Calculated properties

formula & theory & remark & kex,down per path (T = 25 °C) [s⁻¹] & kex,down per path (T = 100 °C) [s⁻¹] & kex,down per path (T = 250 °C) [s⁻¹] & kex,down per path (T = 400 °C) [s⁻¹] \\
\hline
a single Ir adatom at a close-packed step of Ag(100) & transition-state theory on PBEsol with r²SCAN+rVV10's prefactor & the same calculation in r2SCAN+rVV10 missed its lab check on barriers; the adatom is metastable, as it's lower once it enters or rearranges the surface; the prefactor is assumed, and may be tenfold off & 7.6e+06 & 1e+08 & 2.1e+09 & 1.1e+10 \\
a single Fe adatom at an A step (with a square microfacet) of Hf(0001) & transition-state theory on PBEsol & the same calculation in r2SCAN+rVV10 missed its lab check on barriers; functionals disagree on its spin; the prefactor is assumed, and may be tenfold off & 1.6e+06 & 3.5e+07 & 1.2e+09 & 8.3e+09 \\
isolated Zn adatom at the B-type step (triangular microfacet) on Al(111) & transition-state theory on RPBE with r²SCAN+rVV10's prefactor & the same calculation in r2SCAN+rVV10 missed its lab check on barriers; the prefactor is assumed, and may be tenfold off; only a scale, as the barrier is under 3 kT & 3.8e+11 & 5.2e+11 & 7.5e+11 & 9.2e+11 \\
a single Co adatom at an A step (with a square microfacet) of Ir(111) & transition-state theory on PBEsol with r²SCAN+rVV10's prefactor & the same calculation in r2SCAN+rVV10 missed its lab check on barriers; the prefactor is assumed, and may be tenfold off & 0.00023 & 0.38 & 1800 & 190000 \\